Calculated properties

orthorhombic LiMnIr6 (space group Pmmm, no. 47) was studied in r2SCAN, where its reflectivity at 58.4 nm (TDDFT) equals 26.1 %, its reflectivity at 30.4 nm (TDDFT) equals 1.93 %, its 1/α at 58.4 nm (TDDFT) equals 4.2 nm and its 1/α at 30.4 nm (TDDFT) equals 14.3 nm.